We ran LAK on r2SCAN geometries on an O atom (bonded to 2 In and 1 Ga at 1.86 to 2.16 Å) in InGaZnO$_{4}$ (amorphous, low density, 5.53 g/cm³) (defect-free, quenched sample 1) (remark: such values missed their lab check; a learned potential made the glass) and found that its electric quadrupole coupling constant C_Q of the O-17 nucleus is 4.92 MHz.